Calculated properties

* Ni2AsBi [P-6m2]: DFT (PBEsol) bulk modulus 125 GPa